Crystal, Space group, Case, experiment, Method, Remark, Result
calcium zirconium oxide, Pm3̄m, constrained to the CaGeO₃ lattice, -, HISS, -, lowest Γ-point phonon frequency excluding acoustic modes (imaginary reported as negative) -338.0 1/cm
ordered Si₀.₅Ge₀.₅, Amm2, shear strain of +1.5% between the [100] and [001] directions, -, r²SCAN, -, lowest Γ-point phonon frequency excluding acoustic modes (imaginary reported as negative) 75.86 1/cm
CuZnScSe₃, Cm, -, -, r²SCAN, -, ΔEf -1.02 eV/atom
LuZrSbO6, P312, -, -, r2SCAN+D3(BJ), -, me* 0.49 m_e
ZnVGe, P4/nmm, -, -, optPBE-vdW, -, atomic volume 15.5 Å^3/atom
Al4InNPAs3, Cm, on the lattice of Al4GaNPAs3, -, HSE06, -, calculated Eg^dir 1.656 eV
wurtzite-derived zinc silicon nitride, -, "(001) biaxial strain, ε∥ = +1%, ε⊥ = 0", "ZnSiN2 (Pna21): refractive index = 2.179 (film, at 676.4 nm, in the basal plane, TE min guided mode, assumed to be n_x)", r²SCAN, -, "lowest Γ-point phonon frequency excluding acoustic modes (imaginary reported as negative) 142.8 1/cm; relative permittivity εr (electronic contribution, averaged over directions) 4.825; long-wavelength index of refraction (isotropic average) 2.196"
ZrTa₂W₃, P2/m, -, -, PBEsol, without LO-TO splitting, ω_max(Γ) 208 1/cm
Na₂ScO₆Cl, R3̄, -, -, PBEsol, -, lowest Γ-point phonon frequency excluding acoustic modes (imaginary reported as negative) 86.77 1/cm
2H-barium nickelate, -, "uniaxial ε_[0001] = -3%, ε⊥ = 0", -, HSE06, -, lowest Γ-point phonon frequency excluding acoustic modes (imaginary reported as negative) 51.51 1/cm
ordered Sn₀.₃₇₅Si₀.₁₂₅Ge₀.₅, Pmm2, -, -, HSE06, -, atomic volume 26.8 Å^3/atom
ordered SbSe₁.₅S₀.₅, Cm, -, -, r2SCAN+rVV10, -, me* 0.27 m_e